Simulation summary

GaB2P3 (space group No. 156), Ge(P) (next to 1 B), 1 out of 12 by PET-MAD-S 1.6 (machine-learned potential) => substitution energy 1.69 eV
η2-AlCu, Co(Cu) (site 3 of 3), 1 out of 15 by MACE-MPA-0 (machine-learned potential) => substitution energy -0.77 eV
Ba7Ga4As9 (space group No. 59), Si(As) (site 5 of 5), 1 out of 18 by DFT-PBE (remark: doubtful: it includes the strain energy of another functional's geometry) => substitution energy 1.83 eV
PbMgSSe (space group No. 160), Au(Pb), 1 out of 7 by PET-OMat-S (machine-learned potential) => substitution energy 1.64 eV
ordered GaP0.2As0.8 (space group No. 8), Si(As) (site 1 of 2), 1 out of 12 by PET-OMat-S (machine-learned potential) => substitution energy 1.08 eV
SiO2 (space group No. 1), Ga(Si) (site 1 of 4), 1 out of 8 by MACE-MPA-0 (machine-learned potential) => substitution energy 4.56 eV
TiSi3C4 (space group No. 156), N(C) (site 4 of 4), 1 out of 16 by vdW-DF-cx (remark: doubtful: it includes the strain energy of another functional's geometry) => substitution energy -1.88 eV
ordered Al0.25Ga0.75N (space group No. 156), C(N) (site 4 of 4), 1 out of 16 by DFT-r2SCAN => substitution energy 3.60 eV
SnSTe (space group No. 156), As(S) (site 1 of 2), 1 out of 8 by MACE-MPA-0 (machine-learned potential) (remark: doubtful: it includes the strain energy of another functional's geometry) => substitution energy 1.10 eV
ordered W0.25Mo0.75S2 (space group No. 25), Se(S) (site 3 of 4), 1 out of 16 by r2SCAN+D3(BJ)-ATM+SOC (remark: doubtful: it includes the strain energy of another functional's geometry) => substitution energy 0.54 eV
InGaPSb (space group No. 6), Pb(In) (site 1 of 2), 1 out of 8 by PET-OMat-S+D3(BJ) (machine-learned potential) => substitution energy 0.93 eV
ordered In0.5Ga0.5Te (space group No. 166), Mg(In), 1 out of 7 by DFT-PBEsol => substitution energy -0.94 eV